1. tetragonal cadmium arsenide (CdAs2) (space group I4_122), Cl-for-As substitution, 1 in every 16 substituted: r2SCAN meta-GGA unit-cell parameter a 7.986 angstrom, c-axis lattice parameter 4.709 angstrom, average nearest-neighbor distance at the 4-coordinate dopant site 3.054 angstrom, volumetric strain based on volume per atom -1.612 %
2. hexagonal CoIn6Bi2 intermetallic (space group P-62m): MACE-MPA-0 (machine-learned potential) (remark: without LO-TO splitting) highest optical phonon frequency at Γ 162 cm^-1
3. MgLa2VO6 (space group R-3), neutral V-on-La antisite, 30-atom cell: r²SCAN+rVV10 net μ_spin per cell 5 μ_B, max. atomic spin moment m_s 1.911 μ_B
4. tetragonal SrScPd2Al intermetallic (space group I-4m2), Pb-for-Al substitution, 1 in every 5 substituted: HSE06 hybrid DFT electronic density of states near the Fermi level (within about 0.4 eV) 0.557 states/eV per atom